Calculated properties

| compound | space group | theory | ⟨V$_{Bader}$⟩(Ba) [Å^3] | ⟨V$_{Bader}$⟩(Pd) [Å^3] | ⟨V$_{Bader}$⟩(Ir) [Å^3] | ⟨V$_{Bader}$⟩(O) [Å^3] |
|---|---|---|---|---|---|---|
| BaPdIrO6 | P312 | DFT (r2SCAN) | 26.0 | 11.2 | 10.9 | 14.6 |